{"formula": "α-cristobalite SiO2(101) with 4.9 single silanols per nm², after adding 2.5 HF per nm²", "case": "one impact of a neutral 50 eV Ar atom, incident along the normal, on a line that passes 1.30 Å from O 1.1 Å below the top and 0.26 Å from Si 2.1 Å below the top, slab at 0 K, depths below the host's highest atom, negative above it", "xc": "r2SCAN molecular dynamics", "remark": "one trajectory, not a mean", "potential energy change at 302.3 fs [eV]": 16.76, "potential energy change at 464.2 fs [eV]": 12.88}
{"formula": "dissociation of gaseous ScCl2(NiPr2)⁻ into ScCl2 and NiPr2⁻", "xc": "ωB97M-V//ωB97X-D3(BJ)", "remark": "not checked against measurements", "0 K dissociation energy [eV]": 4.22}
{"formula": "amorphous 3:2:1 indium-gallium-zinc oxide", "case": "In atom (bonded to 5 O; 3.55 Å from the defect) at interstitial H (charge +1; as a hydroxyl; nearest metals Ga at 2.5 Å, In at 2.6 Å, In at 2.8 Å, In at 3.1 Å and In at 3.3 Å)", "xc": "LAK on r2SCAN geometries", "remark": "such values missed their lab check, which had only other elements; a learned potential made the glass", "quadrupole coupling constant C_Q of ¹¹⁵In [MHz]": -256}
{"formula": "the aqueous equilibrium [Pt(OH)4(H2O)2] + HSO4⁻ + H⁺ ⇌ [Pt(SO4)(OH)2(H2O)3] + H2O", "case": "ligand, in any protonation state: sulfate", "xc": "ωB97M-V/SMD//B3LYP-D4 with no outer waters and a literature proton hydration energy", "remark": "not checked against measurements, and ωB97M-V/SMD's mean absolute error on binding constants is 9.3 log units", "decadic logarithm of K_eq at 25 °C": 4.2, "standard reaction free energy ΔG° at 25 °C [kJ/mol]": -24.2}
{"formula": "aluminum nitride", "case": "cerium substituting for aluminum (Ce(Al)), neutral, 1 unpaired electron, 1e20 defects/cm³, averaged over directions", "xc": "PBEsol (partly with r2SCAN force constants) + T-matrix and Boltzmann transport", "remark": "the same calculation in r2SCAN missed its lab check; leaves out scattering by the defect's spin or reorientation; sensitive to a small gap between the defect's levels", "lattice contribution to thermal conductivity at 300 K including boundary scattering with L_b = 20 nm [W/m·K]": 27.0, "lattice contribution to thermal conductivity at 300 K including boundary scattering with L_b = 100 nm [W/m·K]": 52.6, "lattice contribution to thermal conductivity at 300 K including boundary scattering with L_b = 1000 nm [W/m·K]": 75.0}
{"formula": "hydroxylated hexagonal La2O3(0001) (10.0 OH/nm²)", "case": "Cl atom (in CH3AlCl; bonded to Al, and to La of the surface; accepting 2 H bonds from O) of the adsorbed product of the step O-H* + AlMe2Cl → O-AlMeCl* + CH4, coverage 0.83 per nm²", "xc": "r2SCAN ΔSCF on r2SCAN+rVV10 geometries", "remark": "not checked against measurements; one of several forms of this termination; the surface is metastable, as it has a lower form; the product may have lower forms; a little less sure, as it converged slowly", "Cl 2p3/2 BE shift from gas-phase Al(CH3)2Cl Cl bonded to Al [eV]": -2.38, "final-state (screening) part of the Cl 2p3/2 shift (relative to Cl bonded to Al in gaseous AlMe2Cl) [eV]": -1.25}
{"formula": "iridium", "sg": "Fm-3m, no. 225", "case": "step kink (step edge ∥ [011]) on the (100) surface, unreconstructed, from the vicinal (29 -5 3) surface with kinks 10.8 Å apart and terraces 9.8 Å wide, mean over the Ir atoms with 7 neighbours within 3.25 Å", "xc": "PBEsol", "displacement Δz from the ideal bulk site along the outward normal of the vicinal surface [Å]": -0.17, "average change from bulk in the lengths of bonds to neighboring atoms [%]": -2.5, "occupied d-band center relative to the Fermi level [eV]": -2.87}
{"formula": "germanium telluride", "sg": "R3m, no. 160", "case": "polar rhombohedral structure, in tension along [2-1-10], other stresses relaxed", "xc": "PBEsol", "tensile stress (true) at 1% extension [GPa]": 0.81, "tensile stress (true) at 2.5% extension [GPa]": 1.92}
{"formula": "fluorinated (-111) surface of monoclinic HfO2 with 18.3 F atoms per nm²", "case": "O atom (bonded to C, and to Hf of the surface) of intact adsorbed acetone, coverage 0.76 per nm²", "xc": "r2SCAN on r2SCAN+rVV10 geometries", "remark": "the surface is metastable, as it has a lower form; a bond of the surface opens", "Bader atomic charge q(O) in the electronic ground state [e]": -1.23, "Bader charge on core-ionised O, counting the hole's positive charge [e]": -0.73, "change in adsorbate Bader electron population from the ground state to the core-hole state (overestimates electron transfer)": 0.16}
{"formula": "(0001) face of beta-Si3N4 carrying 6.0 NH2 sites and 6.0 NH sites per nm²", "case": "band of the antisymmetric Si-Cl stretch of Cl bonded to Si (mixed with the symmetric Si-N stretch of NH bonded to two Si; 2 modes per cell) at the reacting site after the step N-H* + SiCl4 → N-SiCl3* + HCl, 1.5 nm² cell", "xc": "rev-vdW-DF2", "remark": "not checked against measurements; the product may have lower forms; less sure, as it couples to atoms that were held", "I_IR per cell (E ⊥ surface) [km/mol]": 3.5}
{"formula": "PtAl", "sg": "P213", "case": "free-standing 1.22 nm thick (100) film, 10 atomic layers, both faces Al/Pt-terminated and cut 0.92 Å above the next Al/Pt layer, with 4.2 N atoms/nm² adsorbed in an ordered layer on the top face, 300 K, current along the less conductive in-plane <100> axis", "xc": "PBEsol + non-self-consistent spin-orbit coupling on rescaled r2SCAN geometries", "remark": "not checked against measurements", "ballistic-limit G/W [G₀/nm]": 3.31, "area-specific ballistic conductance G_bal/A [×10¹⁵ S/m²]": 0.211, "ballistic conductance per unit area normalised by its bulk value": 1.07, "conductivity ratio σ/σ_bulk assuming equal, constant relaxation times": 0.798, "G_bal/G_bal,clean along the same crystal direction": 0.737}
{"formula": "amorphous 3:1:1 indium-gallium-zinc oxide", "case": "O atom (bonded to 3 In and 1 Zn; 3.09 Å from the defect) at an O vacancy holding one H (charge +1; as H on metal; the missing O was bonded to 2 In and 2 Zn; nearest metals Zn at 1.9 Å, Zn at 1.9 Å, In at 2.1 Å, In at 2.5 Å and Zn at 3.7 Å)", "xc": "LAK on r2SCAN geometries", "remark": "such values missed their lab check; a learned potential made the glass", "oxygen-17 quadrupolar coupling C_Q [MHz]": -1.47}
{"formula": "*SiHF → *SiH + *F on the Co/Si-terminated CoSi2(110) facet", "xc": "harmonic transition-state theory on rev-vdW-DF2", "remark": "this method missed its lab check on barriers", "log10(k_f/s⁻¹) at 200 °C": 5.7, "log10(k_f/s⁻¹) at 300 °C": 6.8, "log10(k_f/s⁻¹) at 400 °C": 7.7, "log10 k_b (s⁻¹ per site, unit coverages) at 300 °C": 4.9}
{"formula": "reaction Al(C2H5)2(Cp)* → Al(C2H5)2* + (Cp)* on Al-terminated NiAl(100)", "xc": "RPBE//rev-vdW-DF2", "remark": "an adsorbate's ring lies on the surface, and has nearly left its metal; no saddle was found on the path", "energy barrier of the proposed pathway from the adsorbed reactant [eV]": 0.04}
{"formula": "the reaction MoOCl* → MoCl* + O* on Mo/Si-terminated tetragonal MoSi2(110)", "xc": "RPBE//rev-vdW-DF2", "remark": "the saddle has no imaginary mode on a rigid slab", "activation energy from the adsorbed reactant [eV]": 1.43}
{"formula": "wurtzite GaN", "sg": "P63mc", "case": "interstitial W, charge +2, spin 1, about Cs symmetry, nucleus: Ga with 4 N at 1.91 to 2.00 Å, 2.86 Å from the atom with the most spin", "xc": "PBEsol on HSE06 geometries", "remark": "the sign means little, as η is near 1", "⁶⁹Ga quadrupole coupling constant [MHz]": -22.9}